DFT results

calcium peroxide (space group Pna2₁, no. 33) was studied in HSE06, where its calculated min. direct gap equals 5.943 eV. Within r2SCAN-L, A15 IrNb₃ is found to have a mean density of states in a window of roughly ±0.4 eV centred on EF of 0.747 states/eV per atom. Within rVV10, Ga₃InPSb₃ (space group Amm2, no. 38) is found to have a calculated ε(lowest unoccupied) − ε(highest occupied) of 0.000 eV. Within MACE-MPA-0 (machine-learned potential), Cd substituting for Sc (site 1 of 2) in Lu3ScO6 (space group R-3) (1 in 4) is found to have a substitution energy of 7.49 eV.